With HSE06-D3(BJ) on r²SCAN+rVV10 geometries, we obtain for a 6-layer stack of InSe in AbbA BccB CaaC AbbA BccB CaaC stacking (stacking notation starts at the bottom, capitals mark anions) (remark: not checked against measurements; rough at this method's coarser settings) an electrostatic potential step (vacuum above minus below) of 4.9 mV and an out-of-plane 2D polarization (positive upward) of 0.043 pC/m.

Calculations on Zr substituting for Ni at the Σ9 (221)[1-10] symmetric tilt grain boundary in CsCl-type NiAl (one solute atom per 0.74 nm²) with DFT-PBEsol (remark: not checked against measurements; a lower, rearranged form isn't counted; the cut leaves faces that lie above the crystal's plain ones) yield a Rice-Wang change in the work of separation per solute atom (negative if embrittling) (solute at its most stable site on either fracture surface) of -1.70 eV.

Calculations on a Zn atom (bonded to 4 O; 3.26 Å from the defect) at an O vacancy holding one H (charge +1; as H on metal; the missing O was bonded to 3 In and 1 Zn; nearest metals In at 2.0 Å, In at 2.3 Å, In at 2.5 Å, Zn at 2.6 Å and Zn at 2.6 Å) in In-Zn-O in the amorphous phase (In:Zn at. ratio 1:1) with HSE06 on r²SCAN geometries (remark: such values missed their lab check; a learned potential made the glass) yield a quadrupole coupling C_Q of ⁶⁷Zn of -20.6 MHz.

Calculations on a Zn atom (bonded to 4 O; 3.43 Å from the defect) at an O vacancy (charge +2; the missing O was bonded to 1 In, 1 Ga and 1 Zn; nearest metals Ga at 1.8 Å, Zn at 1.8 Å, In at 2.2 Å, Zn at 2.8 Å and Zn at 3.3 Å) in amorphous InGaZnO4 of low density (5.53 g/cm³) with DFT (r2SCAN) (remark: not checked against measurements; a learned potential made the glass; without the cell's charged background, about 0.2 eV higher per unit of positive charge; with the core hole its sign may differ) yield an initial-state Zn 1s binding-energy shift (relative to its element's mean in the defect-free film) of 0.21 eV and an initial-state Zn 1s binding-energy shift (relative to the same atom without the defect) of -0.21 eV.

With r²SCAN-D4//ωB97X-D3(BJ), we obtain for the gas-phase dissociative ionization e⁻ + HfBr(NMe2) → Hf(NMe2)⁺ + Br + 2 e⁻ (remark: not checked against measurements; the spin-orbit correction may lower a closed shell slightly too much) a thermochemical threshold energy at 0 K of 10.55 eV.

With r²SCAN + a Boltzmann size-effect model, we obtain for NiCuSb2 [P-3m1] ((0001) top surface, current in that plane and perpendicular to [11-20], single crystal with fully diffuse surfaces) (remark: not checked against measurements; its bulk resistivity comes from a calculation that missed its lab check) a square-wire resistivity at 295 K (5 nm wide) of 29.1 μΩ cm, a square-wire resistivity at 295 K (10 nm wide) of 18.5 μΩ cm and a square-wire resistivity at 295 K (20 nm wide) of 13.1 μΩ cm.

Calculations on gaseous CF3OCF3 (name: bis(trifluoromethyl) ether) with B2GP-PLYP-D3(BJ)//ωB97X-D3(BJ) (remark: not checked against measurements) yield an adiabatic electron affinity (the anion is in loosely held pieces) of 0.34 eV and an anion vertical detachment energy (the anion is in loosely held pieces) of 5.38 eV.

With HISS, we obtain for a Ga vacancy near the interface of Al2O3 on GaN(0001) (in GaN, 6.1 Å from interface 1 (GaN (0001), Ga face, against Al2O3), 4 N neighbours) (remark: one site in one model; the same calculation in HSE06 missed its lab check) an effective correlation energy U (charge -1) of 0.62 eV and an effective correlation energy U (charge -2) of 0.41 eV.

Calculations on the reaction AlCl3* → AlCl2* + Cl* on W(110) with harmonic transition-state theory on rev-vdW-DF2 (remark: this method missed its lab check on barriers; a pose with a barely broken bond is lower; it probably has a faster way to split) yield a log10 of the backward rate constant in s⁻¹ (300 °C, per site at unit coverages) of 10.4.

With RPBE, we obtain for D022 VNi3 [I4/mmm] (remark: not checked against measurements) a product ρλ of resistivity and mean free path (constant mean free path, along a) of 12.4 ×10⁻¹⁶ Ω m², a product ρλ of resistivity and mean free path (constant mean free path, along c) of 12.1 ×10⁻¹⁶ Ω m² and a product ρλ of resistivity and mean free path (constant mean free path, averaged over directions) of 12.3 ×10⁻¹⁶ Ω m².

Calculations on Cu on Sn's site in free-standing monolayer 1T-SnS2 with hybrid DFT (HSE06) (remark: such sites, shapes and spins missed their lab check) yield a distance from the Cu atom to its nearest neighbour, S (charge 0) of 2.34 Å, a Bader charge of the Cu atom (charge 0) of 0.75 e, a distance from the Cu atom to its nearest neighbour, S (charge -1) of 2.46 Å, a Bader charge of the Cu atom (charge -1) of 0.81 e, a net spin moment (charge -2) of 1 μB and a distance from the Cu atom to its nearest neighbour, S (charge -2) of 2.42 Å.

With r²SCAN-D4//ωB97X-D3(BJ), we obtain for gaseous Mo(CO)5(N2) (name: pentacarbonyl(dinitrogen)molybdenum) a vertical ionization energy of 8.59 eV.

Calculations on a P substitutional on Si (PSi) in β-Si3N4 (charge-state-specific ground-state geometry) with DFT (r2SCAN) (remark: not checked against measurements) yield a transition level above valence band (+1/-1) of 3.32 eV, a pressure coefficient of the transition level's height above the valence band (+1/-1) of 16 meV/GPa and a pressure coefficient of the transition level's depth below the conduction band (+1/-1) of -2 meV/GPa.

With rev-vdW-DF2//r²SCAN+rVV10, we obtain for the reaction 1/2 F2(g) → F(surface) on initially clean Cu(110) after adsorption of 2.8 F atoms per nm² (cell area 0.72 nm²) (remark: r2SCAN+rVV10 missed its lab check) a mean reaction energy (from zero up to this coverage) of -3.14 eV and a mean reaction energy (from 1.4 per nm² up to this coverage) of -3.13 eV.

Calculations on an isolated pair of neutral P and Tl atoms (lowest electronic state found) with scalar-relativistic r²SCAN yield a highest occupied orbital energy (0.6 Å apart) of -2.46 eV, a highest occupied orbital energy (0.7 Å apart) of -3.17 eV, a highest occupied orbital energy (0.8 Å apart) of -6.03 eV, a highest occupied orbital energy (0.9 Å apart) of -7.56 eV, a highest occupied orbital energy (1 Å apart) of -7.02 eV and a highest occupied orbital energy (1.1 Å apart) of -6.70 eV.

Calculations on the noncentrosymmetric orthorhombic Pca2₁ polymorph of HfO2 (+1% biaxially strained (101) film, homogeneous polarization reversal, O ions traversing the metal planes, Pbcm path) with r²SCAN+rVV10 yield a volume per cation site (at the transition state) of 32.99 Å³ and a calculated band gap (at the transition state) of 4.8 eV.